Computed values

the study of doping limits (r²SCAN, against HSE06's band edges) run on wurtzite SiC finished: lowest Fermi level attainable by p-type doping, referenced to the VBM = -0.79 eV, E_C − E_F at the n-type doping limit = -1.14 eV, higher of the two doping limits, each measured into the gap from its band edge = -0.79 eV
r²SCAN+rVV10 run on Cu2HgGeTeSe3 (Cm) finished: formation energy = -0.24 eV atom⁻¹